Computed values

r2SCAN run on LiAc(SO4)2 [P-3m1] finished: in-plane (ab) electron effective mass = 0.58 m₀, electron effective mass along c = 1.0 m₀